DFT results

## amorphous InGaZnO4 of low density (5.53 g/cm³), O atom (bonded to 1 In, 1 Ga and 1 Zn; 3.34 Å from the defect) at interstitial H (charge -1; as H on metal; nearest metals In at 1.8 Å, In at 2.1 Å, Zn at 2.9 Å, In at 3.4 Å and In at 3.5 Å)
LAK on r²SCAN geometries results
remark: such values missed their lab check; a learned potential made the glass; usually not the lowest form at this charge
¹⁷O quadrupolar coupling constant C_Q: 4.78 MHz